Computed values

A (110) film of WIr3Co2 (about 8 Å thick (on the ordered crystal's own axes)) was studied in HISS (remark: doubtful: the run may have ended in a false, metastable or unconverged electronic or spin state), where its work function Φ equals 4.76 eV.

the cubic CrIrGa2(110) surface in Fm-3m (film 10.7 angstroms in thickness) was studied in hybrid DFT (HSE06), where its work function Φ equals 4.83 eV.

the hexagonal Co3NiCu2(11-20) surface in P-6m2 (film 4.9 angstroms in thickness) was studied in DFT-PBEsol, where its work function Φ equals 4.56 eV.

the tetragonal ThPt2(001) surface in I4/mmm (film 21.5 angstroms in thickness) was studied in DFT-PBEsol, where its work function Φ equals 3.62 eV.

Within BEEF-vdW, the monoclinic NbMo5(010) surface in C2/m (film 4.5 angstroms in thickness) is found to have a work function Φ of 4.55 eV.

Within vdW-DF-C09, the tetragonal FeCoPdNi(110) surface in P4mm (film 7.2 angstroms in thickness) is found to have a work function Φ of 4.63 eV.

the tetragonal HfCoSi(100) surface in P4/nmm (film 9.2 angstroms in thickness) was studied in r2SCAN+rVV10, where its work function Φ equals 4.12 eV.

the orthorhombic ZrRuIn(001) surface in Cmcm (film 11.0 angstroms in thickness) was studied in DFT (r2SCAN), where its work function Φ equals 3.95 eV.